Simulation summary

We ran r2SCAN+rVV10 on Cr6InP (space group Pm-3, No. 200) (on the lattice of Cr6AlP) and found that its density of states within about 0.2 eV of the Fermi energy is 0.641 states/eV per atom.
When Fe2InZr (space group P4/mmm, No. 123) is calculated with GGA-PBEsol, the density of states within about 0.2 eV of the Fermi energy is 1.062 states/eV per atom, the Fermi-surface average of vF is 1.735 10⁵ m/s, the spin polarization near EF is -77.40 %, the largest on-site spin moment is 0.657 μB, the magnetocrystalline anisotropy energy (positive for an easy axis) is -0.031 meV atom⁻¹ and the K_MCA (> 0 for an easy axis) is -0.337 MJ/m³.
We ran mBEEF on GaInP2 (space group Cmmm, No. 65) and found that its density of states within about 0.2 eV of the Fermi energy is 0.353 states/eV per atom.
When CdHg2La (space group Fm-3m, No. 225) is calculated with r²SCAN (remark: doubtful), the density of states within about 0.2 eV of the Fermi energy is 0.377 states/eV per atom and the Fermi-surface average of vF is 9.657 10⁵ m/s.
When Al3CuNiPt (space group Pmm2, No. 25) (at 2.5 GPa) is calculated with HSE, the density of states within about 0.2 eV of the Fermi energy is 0.271 states/eV per atom.
When Mn5Ni (space group Amm2, No. 38) (+3% uniaxial strain along [010], other dimensions held) is calculated with optB88-vdW, the density of states within about 0.2 eV of the Fermi energy is 1.385 states/eV per atom.
When Mg2Cu (space group P4/mmm) is calculated with vdW-DF2, the density of states within about 0.2 eV of the Fermi energy is 0.409 states/eV per atom, the Fermi-surface average of vF is 9.122 10⁵ m/s and the energy relative to the P-3m1 phase is -114.7 meV atom⁻¹.
We ran r²SCAN on C3Ti2V2 (space group R3m, No. 160) (+2% biaxial strain in the (0001) plane) and found that its density of states within about 0.2 eV of the Fermi energy is 0.435 states/eV per atom, its strain energy is 11.56 meV atom⁻¹ and its average in-plane normal stress (+ tensile, − compressive) is 8.784 GPa.